Cu2GaAlTe4 [I-4, tetragonal], temp. 300 K | r2SCAN+rVV10 | a-axis phonon thermal conductivity κ_ph 12 W/m·K | phonon thermal conductivity along b 12 W/m·K | phonon thermal conductivity parallel to c 12 W/m·K
Pd2In2O7 [Fd-3m], at 300 K | r2SCAN | phonon frequency below which 50% of the heat is carried 55 cm-1 | phonon frequency below which 90% of the heat is carried 167 cm-1
CoSeO3·H2O [P21/c] | r2SCAN+U+rVV10 and HSE06 | clamped-ion dielectric permittivity ε(∞) 3.13 | vibrational part of the static dielectric constant 3.12 | index of refraction 1.77 | optical anisotropy Δn 0.151 | sub-gap reflectivity R 0.077 | electronic polarisability 8.56 Å³ per formula unit
A15 Fe [Pm-3n, cubic] | PBEsol | electron-phonon resistivity at 300 K 31.0 uOhm cm; vs experiment: Fe (bcc, Im-3m): resistivity 10 μΩ cm (273 K)
InAl3Sb4 [P-43m, cubic] | r2SCAN+rVV10 and r2SCAN (remark: signs depend on the cell's orientation) | piezoelectric stress constant (e14) -0.08 C m⁻²
Hf3TiN4 [R-3m] | r2SCAN | √⟨u²⟩ per Cartesian component for Hf at 0 K 0.027 Å | √⟨u²⟩ per Cartesian component for Ti at 0 K 0.042 Å | √⟨u²⟩ per Cartesian component for N at 0 K 0.050 Å
Zn(OH)2 [P212121, orthorhombic] | r2SCAN | low-frequency dielectric constant 5.2
ZrSiTe4 [Cmc21] | r2SCAN+rVV10 and r2SCAN (remark: signs depend on the cell's orientation) | piezoelectric charge constant (d15) 4.1 pC/N | piezoelectric charge constant (d24) 12.6 pC/N | piezoelectric charge constant (d31) -2.6 pC/N | piezoelectric charge constant (d32) 8.2 pC/N | piezoelectric charge constant (d33) 2.6 pC/N
La2CuInS5 [Cmc21, orthorhombic], temp. 300 K | r2SCAN | lattice contribution to the thermal conductivity 2.0 W/m·K | isotopically pure lattice thermal conductivity 2.0 W/m·K | κ_L at 100 nm grain size 1.5 W/m·K | lattice thermal diffusivity 1.1 mm²/s | volumetric heat capacity at constant volume 1.80 MJ/(m³ K) | heat-capacity-weighted anharmonic phonon linewidth as a percentage of frequency 4.0
zinc-blende CdTe [F-43m], holes | r2SCAN + SOC (remark: The undoped crystal's own electrons and holes change the coefficient by 10 μV/K or more up to 10¹⁸ per cm³ at 900 K, and the second set's often at heavier doping and lower temperature too. Those values hang on the gap, and on giving electrons and holes the same relaxation time. r2SCAN usually makes a gap too narrow. HSE06 gives these bands a gap of 1.28 eV) | maximum PF/τ at room temperature 5.7 ×10¹⁰ W/(m K² s) | maximum PF/τ at 600 K 16 ×10¹⁰ W/(m K² s) | maximum PF/τ at 900 K 33 ×10¹⁰ W/(m K² s)
LuV2O6 [P-1, triclinic] | r2SCAN+U | √⟨u²⟩ per Cartesian component for Lu at 0 K 0.031 Å | √⟨u²⟩ per Cartesian component for V at 0 K 0.037 Å | √⟨u²⟩ per Cartesian component for O at 0 K 0.057 Å
NiGe2 [Fm-3m, cubic] | r2SCAN | phonon energy ħω below which 50% of the resistivity ρ(77 K) arises 12 meV
LiCaCrF6 [P-31c] | r2SCAN+U | phonon cutoff frequency 643 cm-1 | highest longitudinal-optic mode frequency at the Brillouin zone centre 642 cm-1 | average phonon wavenumber 303 cm-1 | Debye characteristic temperature from the first moment of the phonon spectrum 582 K | largest frequency gap in the phonon band structure 33 cm-1 | zero-point vibrational energy 56.4 meV/atom
SnP4 [P21/c, monoclinic] | HSE06 + SOC | 300 K intrinsic carrier concentration 1.1e+20 cm⁻³ | 600 K intrinsic carrier concentration 1.7e+20 cm⁻³ | 900 K intrinsic carrier concentration 2.5e+20 cm⁻³
BaIr2O6 [R3, rhombohedral] | r2SCAN | formation energy per atom -1.39 eV/atom
FeB2 [Pnma, orthorhombic], temp. 300 K | r2SCAN | intragranular κ_lat along the a axis (grain size 100 nm) 25 W/m·K | κ_L along b in a single 100 nm grain 29 W/m·K | κ_L ∥ c (within one 100 nm grain) 28 W/m·K
BaYSi4N7 [P63mc, hexagonal], temp. 600 K | r2SCAN | lattice contribution to the thermal conductivity 5.1 W/m·K | isotopically pure lattice thermal conductivity 5.2 W/m·K | κ_L at 100 nm grain size 3.5 W/m·K | lattice thermal diffusivity 1.7 mm²/s | volumetric heat capacity at constant volume 2.97 MJ/(m³ K) | heat-capacity-weighted anharmonic phonon linewidth as a percentage of frequency 1.6
CaGeIrO6 [P-31c] | r2SCAN | √⟨u_c²⟩ of Ca at 298 K 0.073 Å | Ca RMS displacement ⊥ c at 298 K 0.086 Å | √⟨u_c²⟩ of Ge at 298 K 0.078 Å | Ge RMS displacement ⊥ c at 298 K 0.061 Å | √⟨u_c²⟩ of Ir at 298 K 0.072 Å | Ir RMS displacement ⊥ c at 298 K 0.055 Å
Mg2MnTe3 [Cc, monoclinic] | r2SCAN+rVV10 (remark: without LO-TO splitting) | top zone-centre optical mode 266 cm-1
K4CuV5O15Cl [P4] | r2SCAN and HSE06 | effective e_33 along the optimum direction 0.38 C m⁻² | highest longitudinal piezoelectric charge constant d 12.8 pC/N | largest shear piezoelectric strain coefficient 10.2 pC/N | magnitude of the piezoelectric charge constant under hydrostatic pressure 10.5 pC/N | maximum g_33 over all directions 206 mV m/N | max. coupling kt² 7.1 %
AlCl3 [C2/m, monoclinic], free holes | r2SCAN + SOC | maximum PF/τ at room temperature 14 ×10¹⁰ W/(m K² s) | maximum PF/τ at 600 K 25 ×10¹⁰ W/(m K² s) | maximum PF/τ at 900 K 29 ×10¹⁰ W/(m K² s)
LaIr4B4 [P42/n] | r2SCAN + SOC (remark: The undoped crystal's own electrons and holes change the coefficient by 10 μV/K or more up to 10²¹ per cm³ at 300 K, up to 10²¹ at 600 K and up to 10²¹ at 900 K, and the second set's often at heavier doping and lower temperature too. Those values, of which some even have their sign reversed, hang on the overlap, and on giving electrons and holes the same relaxation time. r2SCAN can close a real gap. HSE06 gives these bands no gap) | 300 K intrinsic carrier concentration 3.3e+21 cm⁻³ | 600 K intrinsic carrier concentration 3.4e+21 cm⁻³ | 900 K intrinsic carrier concentration 3.5e+21 cm⁻³
Ca2MnAs2 [Cmc21], at 300 K | r2SCAN | lattice contribution to the thermal conductivity 3.0 W/m·K | isotopically pure lattice thermal conductivity 3.0 W/m·K | κ_L at 100 nm grain size 2.2 W/m·K | lattice thermal diffusivity 1.9 mm²/s | volumetric heat capacity at constant volume 1.61 MJ/(m³ K) | heat-capacity-weighted anharmonic phonon linewidth as a percentage of frequency 1.3
MgNb2B6 [P6/mmm, hexagonal] | r2SCAN | plasma frequency 4.5 eV | r.m.s. band velocity at the Fermi level 0.64 ×10⁶ m/s | Allen–Dynes logarithmically averaged phonon energy 40 meV | coupling-weighted RMS phonon energy 54 meV | Eliashberg function moment 2∫ω α²F(ω) dω 890 meV² | phonon energy at which the cumulative electron-phonon coupling λ(ω) reaches half its total 30 meV